r²SCAN predicts that Al12W (310) in Im-3, no. 204 has a work function of 4.22 eV.
r²SCAN predicts that the (013) surface of BaAuSi in Immm has a work function of 2.74 eV.
r²SCAN gives AsNiSe (100) in P213, no. 198 (non-spin-polarized) a work function of 4.98 eV.
r²SCAN gives the (212) surface of OsPtSi in Pnma a work function of 5.13 eV.